Computed values

At the RPBE//r2SCAN+rVV10 level, the reaction Ge-H* + SiH(NMe2)3 → Ge-SiH(NMe2)2* + HNMe2 (ligand exchange on a hydrogen-ended surface) on Ge(100)-(2×1), with one H on each dimer atom (1.28 nm² cell) (remark: not checked against measurements) shows an activation barrier relative to the adsorbed state of 0.96 eV, a saddle-point energy relative to the separated reactants of 1.41 eV and a reverse activation barrier measured from the adsorbed final state of 0.19 eV.

According to DD-PBE0 on HSE06 geometries, the Ge_{Al}-Ga_{Al} complex in wurtzite AlN (No. 186) (charge 0, spin 1/2, about Cs symmetry, nucleus: N with 4 Al at 1.88 to 1.89 Å, 4.8 Å from the atom with the most spin) (remark: this charge is never the stable one) has an e²Qq/h (¹⁴N) of -0.15 MHz and a Voronoi spin population of the atom of 0.010 electrons.

At the harmonic transition-state theory on r2SCAN+rVV10//rev-vdW-DF2 level, the reaction Ni(CH2CHCH2)2* → Ni(CH2CHCH2)* + CH2CHCH2* on Ni-terminated δ-Ni2Si(100) (axes b < a < c) precovered with 22.9 Ni per nm² (1.05 nm² cell) (remark: the same calculation in rev-vdW-DF2 missed its lab check on clean surfaces' barriers; may include the slab's own magnetism; close to its periodic image, so may depend on the cell's size; an adsorbed state may be short-lived; no saddle, as the path falls straight to the products; may be too fast, as any rise to the separated fragments isn't counted) shows a log10 kf(200 °C) in s⁻¹ of 11.5, a log10 kf(300 °C) in s⁻¹ of 11.6 and a log10 kf(400 °C) in s⁻¹ of 11.7.

According to HISS, Ni_{Ti} in rutile TiO2 (No. 136) (net spin 0 μB at charge 0 and 1 μB at charge -1) (remark: the same atoms are lower as another defect; the spin is unsure; a lower electronic state was found; depends on the cell's size; the host also self-traps holes; such values missed their lab check) has a vertical photoionization energy for hole emission from charge state 0 of 1.79 eV.